First-principles data

1. surface reaction NH2NH_ads → NH2_ads + NH_ads over Ir(211): RPBE//rev-vdW-DF2 (remark: not checked against measurements) energy change of the surface reaction, each species adsorbed on its own -1.93 eV